r2SCAN on HSE06 geometries run on monoclinic HfO2 (space group P21/c), Al on Hf's site next to interstitial F, charge -1, spin 1/2, about C1 symmetry, nucleus: Hf with 8 O at 2.04 to 2.33 Å, 2.22 Å from the atom with the most spin (remark: this charge is never the stable one; the isotropic part lacks core polarization) finished: isotropic component of the ¹⁷⁷Hf hyperfine tensor = -20.6 MHz, ¹⁷⁷Hf anisotropic hyperfine parameter b (A∥ = a + 2b) = -0.55 MHz